Computed values

When the band of the skeletal bend at N bonded to two C, Hf and N (mixed with the skeletal bend at Hf bonded to two Cl, two N and two O; 2 modes per cell) at the reacting site after the step O-HfCl3* + Me2NNH2 → O-HfCl2(NHNMe2)* + HCl (earlier: HfCl4 binds at O-H and loses Cl as HCl) on α-cristobalite SiO2(101) with 4.9 single silanols per nm² (1.6 nm² cell) is calculated with PBEsol (remark: not checked against measurements; the product may have lower forms; rough, from few k-points), the integrated IR absorption intensity per cell, summed over both in-plane polarisations is 40 km/mol.